First-principles data

Task: estimate the DFT (LDA) result for Au4In5Sn3 (I-42m).
Answer: electronic DOS in a window of about ±0.4 eV centered on the Fermi energy 0.339 states/eV per atom

Task: estimate the DFT (r2SCAN) result for orthorhombic B2CLu (Pbam, no. 55).
Answer: electronic DOS in a window of about ±0.4 eV centered on the Fermi energy 0.169 states/eV per atom

Q: What does DFT (PBEsol) give for tetragonal AgFeNi6 (P4/mmm, no. 123)?
A: The electronic DOS in a window of about ±0.4 eV centered on the Fermi energy is 1.040 states/eV per atom, the spin polarisation of the electronic states near the Fermi level is -52.21 % and the highest spin magnetic moment among all atomic sites is 2.783 μB.

Q: What does HISS give for tetragonal Mo2NbTaW4 (P-4m2, no. 115)?
A: The electronic DOS in a window of about ±0.4 eV centered on the Fermi energy is 0.325 states/eV per atom.

Q: What does PBEsol+SOC give for SrMn2Ge2 (Fmmm)?
A: The electronic DOS in a window of about ±0.4 eV centered on the Fermi energy is 0.788 states/eV per atom and the maximum magnitude of the site-projected orbital moment is 0.022 μB.

Task: estimate the HSEsol result for orthorhombic copper germanium selenide.
Answer: electronic DOS in a window of about ±0.4 eV centered on the Fermi energy 0.043 states/eV per atom

Task: estimate the DFT (r2SCAN) result for Au substituting for Ir in Hf5Ir3 (P63/mcm) (8.33% Au).
Answer: electronic DOS in a window of about ±0.4 eV centered on the Fermi energy 0.814 states/eV per atom

Task: estimate the hybrid DFT (HSE06) result for a tantalum dopant on a niobium site in tetragonal AsNb4Ni (P4/mcc, no. 124) (1-in-16 replacement).
Answer: electronic DOS in a window of about ±0.4 eV centered on the Fermi energy 0.567 states/eV per atom

Task: estimate the rev-vdW-DF2 result for tetragonal BaCa3Sr2 (P4/mmm, no. 123).
Answer: electronic DOS in a window of about ±0.4 eV centered on the Fermi energy 1.470 states/eV per atom

Q: What does MS-PBEl give for trigonal BrNb4Pt4S15 (P3m1, no. 156)?
A: The electronic DOS in a window of about ±0.4 eV centered on the Fermi energy is 0.311 states/eV per atom.

Q: What does hybrid DFT (HSE06) give for a neutral aluminum-on-niobium antisite in rhombohedral AlMo4Nb2Ti (R-3m, no. 166) (32-site supercell)?
A: The electronic DOS in a window of about ±0.4 eV centered on the Fermi energy is 0.733 states/eV per atom.

Q: What does hybrid DFT (HSE06) give for a vanadium dopant on a molybdenum site in tetragonal Al4MoTi (I-4m2, no. 119) (1-in-4 replacement)?
A: The electronic DOS in a window of about ±0.4 eV centered on the Fermi energy is 0.371 states/eV per atom.

Q: What does HSE12s give for tetragonal Ga4InIrY (P4/mmm, no. 123)?
A: The electronic DOS in a window of about ±0.4 eV centered on the Fermi energy is 0.245 states/eV per atom.

Q: What does hybrid DFT (HSE06) give for a neutral boron interstitial defect in rhombohedral Mo3Ta3W2 (R-3m, no. 166) (32-site supercell)?
A: The electronic DOS in a window of about ±0.4 eV centered on the Fermi energy is 0.442 states/eV per atom.

Task: estimate the hybrid DFT (HSE06) result for Ca substituting for Mg in MgRu2Al3 (P4/mmm) (1 in 9) (remark: doubtful).
Answer: electronic DOS in a window of about ±0.4 eV centered on the Fermi energy 0.165 states/eV per atom

Task: estimate the TM result for Ba3ScZr2O9 (P-3m1).
Answer: electronic DOS in a window of about ±0.4 eV centered on the Fermi energy 0.603 states/eV per atom

Q: What does HISS give for a vanadium dopant on a niobium site (site 1 of 3) in trigonal CGa6Nb10 (P-31m, no. 162) (1-in-30 replacement)?
A: The electronic DOS in a window of about ±0.4 eV centered on the Fermi energy is 0.412 states/eV per atom.

Q: What does DFT (PBEsol) give for a tin dopant on a scandium site in hexagonal scandium monotelluride (ScTe) (P63/mmc, no. 194) (with 25% tin)?
A: The electronic DOS in a window of about ±0.4 eV centered on the Fermi energy is 0.640 states/eV per atom.

Task: estimate the hybrid DFT (HSE06) result for Ti2Nb3Ta2C7 (Cm).
Answer: electronic DOS in a window of about ±0.4 eV centered on the Fermi energy 0.271 states/eV per atom

Q: What does DFT (r2SCAN) give for a neutral lanthanum-on-scandium antisite (next to 12 Al and 4 Sc) in monoclinic Al8LaSc3 (Cm, no. 8) (36-site supercell)?
A: The electronic DOS in a window of about ±0.4 eV centered on the Fermi energy is 0.538 states/eV per atom.

Q: What does DFT (PBEsol) give for a niobium dopant on a vanadium site in a sheet of Se5V (1-in-6 replacement) (remark: doubtful)?
A: The electronic DOS in a window of about ±0.4 eV centered on the Fermi energy is 0.316 states/eV per atom.

Q: What does hybrid DFT (HSE06) give for PdNiAu2Sn4 (P2/m)?
A: The electronic DOS in a window of about ±0.4 eV centered on the Fermi energy is 0.305 states/eV per atom.

Task: estimate the SCAN result for tetragonal HgLa4Pt6Sn8Zn (I-42m, no. 121).
Answer: electronic DOS in a window of about ±0.4 eV centered on the Fermi energy 0.374 states/eV per atom

Task: estimate the hybrid DFT (HSE06) result for TaNbMo4P6 (P-6m2).
Answer: electronic DOS in a window of about ±0.4 eV centered on the Fermi energy 0.361 states/eV per atom

Task: estimate the DFT (LDA) result for a neutral nickel-on-magnesium antisite in tetragonal As2MgNi4 (P42/mnm, no. 136) (28-site supercell).
Answer: electronic DOS in a window of about ±0.4 eV centered on the Fermi energy 0.621 states/eV per atom

Task: estimate the DFT (PBEsol) result for a cadmium dopant on a gold site in tetragonal AuCuO2 (I4122, no. 98) (1-in-8 replacement).
Answer: electronic DOS in a window of about ±0.4 eV centered on the Fermi energy 0.455 states/eV per atom

Q: What does hybrid DFT (HSE06) give for a neutral nitrogen interstitial defect in orthorhombic Ag14GaGe (Amm2, no. 38) (32-site supercell)?
A: The electronic DOS in a window of about ±0.4 eV centered on the Fermi energy is 0.230 states/eV per atom.

Task: estimate the WC result for orthorhombic Ni3Si4Ti2 (Cmce, no. 64).
Answer: electronic DOS in a window of about ±0.4 eV centered on the Fermi energy 0.473 states/eV per atom

Q: What does hybrid DFT (HSE06) give for NTi2Zn MAX phase?
A: The electronic DOS in a window of about ±0.4 eV centered on the Fermi energy is 0.354 states/eV per atom.

Q: What does DFT (r2SCAN) give for a neutral scandium vacancy (next to 3 Ga and 4 Si) in orthorhombic Ga3Sc4Si (Pmm2, no. 25) (32-site supercell)?
A: The electronic DOS in a window of about ±0.4 eV centered on the Fermi energy is 0.650 states/eV per atom.

Task: estimate the DFT (PBEsol) result for orthorhombic Ag4CaMg2Sr (Pmm2, no. 25).
Answer: electronic DOS in a window of about ±0.4 eV centered on the Fermi energy 0.465 states/eV per atom

Task: estimate the r²SCAN+rVV10 result for Zr8C4O (P-4m2).
Answer: electronic DOS in a window of about ±0.4 eV centered on the Fermi energy 0.474 states/eV per atom